First-principles data

Chevrel-phase Mo₃S₄, F_S defect (4-fold site), substitution level 1/16
functional: r2SCAN+SOC
substitution energy: -1.21 eV

MgInCl₃ (Pm3̄m), Br_Cl defect, substitution level 1/24
functional: MACE-MPA-0 (machine-learned potential)
remark: doubtful: the cell's symmetry or starting geometry may have kept it from a lower structure
substitution energy: 0.51 eV

Ca3InNSb2 (Immm), Te substituting for Sb, 1 in 10
functional: r2SCAN+SOC
remark: doubtful: it includes the strain energy of another functional's geometry
substitution energy: -1.28 eV

Ba₂InSbSe₅ (P2₁), S_Se defect (next to 1 In and 2 Sb), substitution level 1/20
functional: r2SCAN
remark: doubtful: the cells may differ in a second way, such as a distortion that only some of them made, so their differences needn't come from the stated change
substitution energy: -0.19 eV